Simulation summary

AuInTe2 (I4/mcm); DFT (PBE); ΔEf: 0.13 eV atom⁻¹
GeSb2Se2Te2 (R-3m); MACE-MPA-0 (machine-learned potential) (remark: doubtful: it includes the strain energy of another functional's geometry); ΔEf: -0.04 eV atom⁻¹
ordered Mg0.5Zn0.5GeO3 (R3); PW91 (remark: doubtful: it includes the strain energy of another functional's geometry); ΔEf: -1.87 eV atom⁻¹
NaCl-type silver(I) chloride, initially in the B1 phase; SevenNet-l3i5 (machine-learned potential); ΔEf: -0.46 eV atom⁻¹ [experiment: formation enthalpy = -127 kJ/mol (cubic, 298 K)]
CdI2, sheet; r2SCAN meta-GGA; ΔEf: -0.86 eV atom⁻¹
gold monochloride (I4/mmm); r2SCAN+rVV10 (remark: doubtful: it includes the strain energy of another functional's geometry); ΔEf: 0.00 eV atom⁻¹ [experiment: AuCl (I41/amd): formation enthalpy = -35.2 kJ/mol (298 K)]
HfSnS2Se2 (P3m1); PET-OMat-S+D3(BJ) (machine-learned potential); ΔEf: -0.98 eV atom⁻¹
Sn2CGe (P3m1); DFT (PBEsol); ΔEf: 0.64 eV atom⁻¹